orthorhombic KLi2SbSe2S2 (Fmm2, orthorhombic) was studied in r²SCAN, where its average nearest-neighbor distance around S (CN = 3) equals 2.506 Å.
Within r2SCAN+D3(BJ), monoclinic In4Se3S3 (Cm, monoclinic) is found to have an average nearest-neighbor distance around S (CN = 3) of 2.567 Å and an average nearest-neighbor distance around Se (CN = 3) of 2.681 Å.
Within r²SCAN, triclinic ZnInGaSeS2Te (P1, triclinic) is found to have an average nearest-neighbor distance around S (CN = 3) of 2.389 Å.
monoclinic Mo2SSe3 (C2/m, monoclinic) was studied in r2SCAN+D3(BJ), where its average nearest-neighbor distance around S (CN = 3) equals 2.406 Å.
monoclinic Cu2VTeS3 (Cm, monoclinic) was studied in r2SCAN+D3(BJ), where its average nearest-neighbor distance around S (CN = 3) equals 2.228 Å and its average nearest-neighbor distance around Te (CN = 3) equals 2.547 Å.
monoclinic Bi4SOSe2Cl4 (Cm, monoclinic) was studied in r2SCAN+D3(BJ), where its average nearest-neighbor distance around S (CN = 3) equals 2.841 Å and its average nearest-neighbor distance around O (CN = 3) equals 2.266 Å.
monoclinic Pt3TeSSe4 (Cm, monoclinic) was studied in r2SCAN+D3(BJ), where its average nearest-neighbor distance around S (CN = 3) equals 2.420 Å and its average nearest-neighbor distance around Te (CN = 3) equals 2.637 Å.
MgInAlSeS3 (P1) was studied in r²SCAN, where its average nearest-neighbor distance around S (CN = 3) equals 2.400 Å.
Within r²SCAN, triclinic MgIn2SeSTe2 (P1, triclinic) is found to have an average nearest-neighbor distance around S (CN = 3) of 2.499 Å.
monoclinic Ge2PtS6 (C2/m, monoclinic) was studied in r2SCAN+rVV10, where its average nearest-neighbor distance around S (CN = 3) equals 2.397 Å.
Within HSE06, monoclinic Au2CdSiS3Te (Cm, monoclinic) is found to have an average nearest-neighbor distance around S (CN = 3) of 2.354 Å.
Within HSE06, monoclinic rubidium yttrium scandium sulfide (Rb2YScS4) (P2/m, monoclinic) is found to have an average nearest-neighbor distance around S (CN = 3) of 2.695 Å.
Within r2SCAN+D3(BJ), monoclinic ZrSeS (Cm, monoclinic) is found to have an average nearest-neighbor distance around S (CN = 3) of 2.570 Å and an average nearest-neighbor distance around Se (CN = 3) of 2.683 Å.
Within r2SCAN+rVV10, W2SeSTe2 (Pm) is found to have an average nearest-neighbor distance around S (CN = 3) of 2.425 Å and an average nearest-neighbor distance around Se (CN = 3) of 2.554 Å.
triclinic MgIn2SeS3 (P1, triclinic) was studied in r²SCAN, where its average nearest-neighbor distance around S (CN = 3) equals 2.474 Å.
In4TeS3 (Pm) was studied in PBEsol, where its average nearest-neighbor distance around S (CN = 3) equals 2.569 Å and its average nearest-neighbor distance around Te (CN = 3) equals 2.859 Å.